First-principles data

Compound & Space group & Theory & Remark & Formation energy referenced to the C2/m phases of Sr₃Ga₂As₄ and Sr₃Al₂As₄ [meV per atom] \\
\hline
Sr3AlGaAs4 & Cm & DFT (LDA) & doubtful: it includes the strain energy of another functional's geometry & 0.936 \\